DFT results

rhombohedral ordered ZrGe1.5Si0.5N4 (space group R3m), substitutional Sb on the Si site, substitution level 1/4 | HSE | calculated width of the largest electronic gap close to EF: 0.656 eV | calculated E_gap (HOMO-LUMO): 0.579 eV | total spin magnetic moment of the cell: 1 μ_B | largest local spin magnetic moment μ_spin: 0.287 μ_B